{"formula": "monoclinic zirconium oxide", "sg": "No. 14", "case": "Au_i defect", "xc": "DFT (r2SCAN)", "shortest Au–O separation, defect charge -1 [Å]": 2.22}
{"formula": "HfO2", "sg": "P42/nmc", "case": "Au on Hf's site", "xc": "hybrid DFT (HSE06)", "remark": "this charge state isn't settled", "shortest Au–O separation, defect charge +3 [Å]": 1.92, "Au off-site displacement, q = +3 [Å]": 0.28, "shortest Au–O separation, defect charge +1 [Å]": 1.96, "Au off-site displacement, q = +1 [Å]": 0.47, "shortest Au–O separation, defect charge -1 [Å]": 1.96, "Au off-site displacement, q = -1 [Å]": 0.42}